First-principles data

| formula | system | theory | remark | ¹⁷O QCC (C_Q) [MHz] |
|---|---|---|---|---|
| am-InGaZnO4 | O atom (bonded to 1 In, 1 Ga and 2 Zn; 3.46 Å from the defect) at interstitial H (charge -1; as H on metal; nearest metals Zn at 1.8 Å, Ga at 1.8 Å, In at 2.1 Å, In at 2.7 Å and Zn at 3.1 Å) | LAK on r²SCAN geometries | such values missed their lab check; a learned potential made the glass; usually not the lowest form at this charge | -1.53 |